Compound	Symmetry	Method	Remark	Formation energy [eV per atom]
GaInO3	R32	PBE	doubtful: it includes the strain energy of another functional's geometry	-1.63
AuIn3	P63/mmc	PBE	doubtful: it includes the strain energy of another functional's geometry	0.00
HfMoN2	P-3m1	LDA	doubtful: it includes the strain energy of another functional's geometry	-1.22
Mg2Cu3Au	R-3m	PBEsol	doubtful: it includes the strain energy of another functional's geometry	-0.23